Simulation summary

Compound & Case & Method & Remark & Arrhenius activation energy referenced to the adsorbed state at 250 °C [eV] & log10 of the pre-exponential factor for the reaction from the adsorbed state in s⁻¹ at 250 °C & lg(k/s⁻¹) for the reaction starting from the adsorbed state, 250 °C & lg(k$_{rev}$/s⁻¹), T = 250 °C & E$_a$ for desorption of the gaseous product (Arrhenius, 250 °C) [eV] & log10 A (s⁻¹) for desorption of the gaseous product at 250 °C \\
\hline
amorphous SiO$_2$ with 4.1 OH per 100 Å² of surface & reaction O-H* + Ru(EtCp)2 → O-Ru(EtCp)* + EtCpH (Ru(EtCp)2 = bis(ethylcyclopentadienyl)ruthenium) at a full inhibitor layer of 2,2,6,6-tetramethyl-3,5-heptanedione (enol) (bound by Hthd + OH* → C11H19O2* + H2O; 1.4 per nm²), less one molecule per cell,, 1.45 nm² cell, gas at 10 Pa & transition-state theory on r²SCAN+rVV10 & not checked against measurements; one patch of a glass that a learned potential made; the slab has a lower form; with estimated vibrations & 1.51 & 13.2 & -1.3 & 4.5 & 2.07 & 15.6 \\